Computed values

trigonal Ba3CeCr2O9 (P-3m1)
functional: DFT-r2SCAN
remark: the magnetic order is undecided
maximum local moment m_max: 1.66 μ_B
magnetic polarization J: 0.00 T

orthorhombic Ag2PbGeS4 (Ama2)
functional: DFT-r2SCAN
ρ: 5.68 g cm⁻³
energy relative to the most stable decomposition products: -1 meV per atom
E_coh: 3.44 eV per atom

Sc4Te3 (Cmmm)
functional: DFT-r2SCAN
shear modulus of elasticity: 31 GPa
Young's modulus (Y): 78 GPa

Bi7IrAs8S24 (P1)
functional: r²SCAN+rVV10
formation energy: -0.25 eV per atom

hexagonal Mg14AlBi(10-10) surface (P-6m2)
functional: DFT-r2SCAN
E_surf: 0.62 J m-2

Sn11ReO24 (Pmmm)
functional: DFT-r2SCAN
maximum local moment m_max: 1.49 μ_B
magnetic polarization J: 0.00 T
magnetic energy difference ΔE = E_other − EFM (lowest-energy other order): -7 meV per magnetic atom

monoclinic Ca2MnIrO6 (P21/c), neutral V_{O} defect
functional: DFT-r2SCAN
change in net spin moment caused by a single vacancy: 0.00 μ_B

monoclinic Zn2Fe(PO4)2 (P21/c)
functional: r²SCAN+U
formation energy: -2.21 eV per atom

triclinic Ag16MnGe7O24 (P1)
functional: DFT-HSE06
remark: the magnetic order is undecided
maximum local moment m_max: 2.37 μ_B
magnetic polarization J: 0.05 T

tetragonal MnBe16Sn7Ge8As32 (P-4)
functional: DFT-r2SCAN
volume per atom: 20.9 Å^3/atom

rhombohedral NiSi16N31 (R3)
functional: PBE0
remark: the magnetic order is undecided
maximum local moment m_max: 0.41 μ_B
magnetic polarization J: 0.03 T

Nb2Ir2GeSi (P21/c), (22-1) surface
functional: DFT-r2SCAN
E_surf: 2.16 J m-2